Computed values

formula & symmetry & system & method & remark & result \\
\hline
SrTeF$_6$ & C2/m, monoclinic & - & TASK & doubtful & hole mass (harmonic mean over directions) 1.422 m_e \\
CaLa2ZrO6 & R-3 & - & DFT-PBEsol & - & hole mass (harmonic mean over directions) 1.955 m_e; shear modulus (Hill average) 56.11 GPa; Young's modulus (Hill average) 141.8 GPa; elastic constant C11 222.6 GPa; elastic constant C12 99.43 GPa \\
BeHg₃Te₅Zn & Pm, monoclinic & - & DFT-r2SCAN & - & hole mass (harmonic mean over directions) 0.096 m_e; median energy of the optical transitions 3.578 eV; energy of mixing from BeZn4Te5 and BeHg4Te5 in the R3m structure 6.601 meV/atom \\
Li4Sr2AsPH2 & Amm2 & - & TM & - & hole mass (harmonic mean over directions) 0.410 m_e \\
SnGeTeS$_3$ & P1, triclinic & - & DFT-PBEsol & - & hole mass (harmonic mean over directions) 0.675 m_e; energy of mixing from SnGeS4 and SnGeTe4 in the I-4 structure 11.22 meV/atom \\
K₂O₄RbRe & I4̄, tetragonal & - & DFT-r2SCAN & doubtful & hole mass (harmonic mean over directions) 5.461 m_e \\
Cs$_4$RuO$_4$ & C2/m, monoclinic & - & BEEF-vdW & doubtful & hole mass (harmonic mean over directions) 3.971 m_e \\
SnGeS$_2$Se$_2$ & P2$_1$/m, monoclinic & nanosheet, 4-layer-thick film & rev-vdW-DF2 & - & hole mass (harmonic mean over directions) 0.421 m_e \\
GaAl$_7$Sb$_4$As$_4$ & Pmm2, orthorhombic & - & DFT-PBEsol & - & hole mass (harmonic mean over directions) 0.165 m_e; energy of mixing from GaAl7As8 and GaAl7Sb8 in the Pmm2 structure 33.23 meV/atom \\
InGa$_3$Te$_2$Se$_2$ & Cm, monoclinic & - & DFT (LDA) & - & hole mass (harmonic mean over directions) 0.249 m_e \\
InAl$_4$P$_2$As$_3$ & Cm, monoclinic & - & DFT-r2SCAN & - & hole mass (harmonic mean over directions) 0.302 m_e \\
GeS$_2$ & P2$_1$/c, monoclinic & - & HSEsol & - & hole mass (harmonic mean over directions) 0.743 m_e \\
YScN$_2$ & Pmmm, orthorhombic & - & DFT-HSE06 & - & hole mass (harmonic mean over directions) 0.353 m_e \\
BaSnPbTe$_3$ & C2/m, monoclinic & - & DFT-PBEsol & - & hole mass (harmonic mean over directions) 0.251 m_e; energy of mixing from BaPb2Te3 and BaSn2Te3 in the P-3m1 structure 0.941 meV/atom \\
Th$_2$Tl$_2$Au$_2$SeS$_5$ & Amm2, orthorhombic & - & DFT-PBEsol & - & hole mass (harmonic mean over directions) 0.799 m_e; median energy of the optical transitions 4.194 eV; energy of mixing from ThTlAuSe3 and ThTlAuS3 in the Cmcm structure 1.575 meV/atom \\
Mg2Al3GaO8 & Cm & - & EV93 & - & hole mass (harmonic mean over directions) 2.446 m_e \\
BeCd$_2$HgTe$_4$ & I$\bar{4}$2m, tetragonal & - & PBEsol+D3(BJ) & - & hole mass (harmonic mean over directions) 0.150 m_e \\
SrTlO$_2$Br & P2$_1$/m, monoclinic & - & TASK & doubtful & hole mass (harmonic mean over directions) 3.375 m_e \\
KAlS$_2$ & C2/c, monoclinic & - & PBEsol+D3(BJ) & - & hole mass (harmonic mean over directions) 1.121 m_e \\
NiV$_2$O$_6$ & Amm2, orthorhombic & - & DFT-r2SCAN & - & hole mass (harmonic mean over directions) 1.705 m_e; largest spin moment on one atom 1.644 μB \\
HfZrSnS6 & R3 & - & rVV10 & doubtful: the gap is so narrow that the bands may be inverted & hole mass (harmonic mean over directions) 0.676 m_e \\
Al$_5$P$_2$Sb$_3$ & R3m, rhombohedral & - & DFT (LDA) & doubtful: the gap is so narrow that the bands may be inverted & hole mass (harmonic mean over directions) 0.219 m_e \\
chalcopyrite CdSiAs$_2$ & I$\bar{4}$2d, tetragonal & - & DFT (LDA) & - & hole mass (harmonic mean over directions) 0.081 m_e \\
Y$_2$Ag$_2$Te$_3$S & Cm, monoclinic & - & DFT-r2SCAN & - & hole mass (harmonic mean over directions) 0.383 m_e; shear modulus (Hill average) 23.78 GPa; Young's modulus (Hill average) 61.74 GPa; energy of mixing from YAgS2 and YAgTe2 in the P-421m structure 16.58 meV/atom; Poisson's ratio (Hill average) 0.298; longitudinal speed of sound in a polycrystal 3.694 km/s \\
Hf$_2$Pt$_2$InSb & I$\bar{4}$2d, tetragonal & - & mBEEF & - & hole mass (harmonic mean over directions) 0.437 m_e \\
WSSe & Pmma & sheet, 2 layers & rev-vdW-DF2 & - & hole mass (harmonic mean over directions) 1.091 m_e \\
SrVSbO6 & Cm & - & DFT-r2SCAN & doubtful & hole mass (harmonic mean over directions) 2.376 m_e \\
BiSbSSe$_2$ & Cm, monoclinic & - & GLLB-SC & - & hole mass (harmonic mean over directions) 0.350 m_e \\
PbBrI & P$\bar{6}$2m, hexagonal & - & AM05 & - & hole mass (harmonic mean over directions) 0.707 m_e; shear modulus (Hill average) 7.01 GPa; Young's modulus (Hill average) 19.76 GPa; elastic constant C11 42.68 GPa; elastic constant C12 39.33 GPa; elastic constant C13 29.68 GPa \\
Rb$_3$NbSeSTe$_2$ & Cm, monoclinic & - & optB88-vdW & - & hole mass (harmonic mean over directions) 0.965 m_e \\
Ag$_6$Ga$_4$Al$_2$Se$_5$S$_7$ & P1, triclinic & - & DFT-r2SCAN & - & hole mass (harmonic mean over directions) 0.551 m_e; energy of mixing from Ag3Ga2AlSe6 and Ag3Ga2AlS6 in the I-4 structure 6.497 meV/atom \\
WMoS3Se & P2/m & sheet, 1 layer & r2SCAN+D3(BJ) & doubtful & hole mass (harmonic mean over directions) 0.487 m_e \\